According to PBEsol, 4-atom Au nucleus on an Ir(111) substrate (not reacted with the substrate) (remark: the same calculation in r2SCAN+rVV10 missed its lab check; a larger cell may hold a lower, longer shape) has an energy of the heaped or upright form less the flat-lying form of 0.30 eV. According to r2SCAN on r2SCAN+rVV10 geometries, a Cl atom (in Cl3Si; bonded to Si, and to Ru of the surface; one of 2 alike) of reacted SiCl4 (split into Cl3Si (on Ru) and Cl (on Ru)) on clean (0001) surface of ruthenium (adsorption density 0.99 nm⁻²) (remark: other products may be lower) has a Bader charge on Cl in the ground state of -0.67 e, a Bader atomic charge q(Cl) in the core-hole final state, hole charge counted of -0.08 e, a ΔN_Bader of the adsorbate (core-hole state minus ground state, overestimates charge transfer) of 0.65 and an initial-state Cl 2p3/2 CLS range over like atoms (max − min) of 0.05 eV. According to PBE0-D3(BJ)//ωB97X-D3(BJ), the gas-phase insertion AlCl3 + SiF2 → Al(SiClF2)Cl2 has a Δ_rH(298 K) of -97.0 kJ mol⁻¹. According to ωB97M-V//ωB97X-D3(BJ), the oxidative addition reaction MoCl4 + H2 → MoH2Cl4 in the gas phase (remark: this method missed its lab check on transition metals' reaction enthalpies) has a Δ_rH(298 K) of 163.4 kJ mol⁻¹, a Gibbs free energy of reaction at 100 °C and 1 bar of 209.5 kJ mol⁻¹, a Gibbs free energy of reaction at 200 °C and 1 bar of 221.8 kJ mol⁻¹, a Gibbs free energy of reaction at 300 °C and 1 bar of 234.1 kJ mol⁻¹ and a Gibbs free energy of reaction at 400 °C and 1 bar of 246.3 kJ mol⁻¹. According to r2SCAN, an O atom (bonded to 1 Ga and 3 Zn; 2.99 Å from the defect) at an O vacancy holding one H (charge +1; as H on metal; the missing O was bonded to 1 In, 1 Ga and 2 Zn; nearest metals Zn at 2.0 Å, Zn at 2.0 Å, In at 2.2 Å, Ga at 2.5 Å and Zn at 3.4 Å) in amorphous 1:1:2 indium-gallium-zinc oxide (remark: not checked against measurements; a learned potential made the glass; without the cell's charged background, about 0.2 eV higher per unit of positive charge; with the core hole its sign may differ) has an initial-state ΔBE(O 1s) vs. the O mean in the defect-free film of 0.58 eV and an initial-state chemical shift of the O 1s XPS binding energy from the same atom's defect-free value of 0.18 eV. At the ωB97M-V/SMD//B3LYP-D4 with no outer waters level, the aqueous conversion of [Cu(C5H8NO2)(H2O)] (distorted T-shaped, singlet, ligand bound by 1 amine N and 1 carboxyl O) to [Cu(C5H8NO2)(H2O)2] (seesaw, singlet, ligand bound by 1 amine N and 1 carboxyl O) (balanced by liquid water; ligand, in any protonation state: L-prolinate) (remark: not checked against measurements) shows a change in standard Gibbs free energy at 25 °C of 14.6 kJ mol⁻¹. At the TASK on r2SCAN geometries level, hexagonal SiC (4H, P6₃mc) containing 7.6×10²⁰ Sn atoms/cm³ in place of 1.56% of the Si atoms (dopants: neutral and periodic, site: hexagonal, neighbors: 4 C, lattice: undoped r2SCAN, site symmetry: 3m, SOC: off) (remark: not checked against measurements; another form is close in energy, and other methods may prefer it) shows an impurity scattering potential for electrons (rms matrix element times cell volume) at q = 1.18 Å⁻¹ and 0.00 eV from the conduction band edge of 10 eV Å³. According to r2SCAN+rVV10, a fully strained (unrelaxed in-plane) epitaxial Al layer on Mo(100) (3-monolayer film) (remark: the slab's magnetism may be an artefact) has a workfunction of 4.62 eV, a shortest distance between the first layer and substrate Mo atoms of 2.66 Å, a Bader charge q per atom, first atomic layer of 0.82 e and an absolute Hirshfeld spin moment per atom of the top layer of 0.00 μB.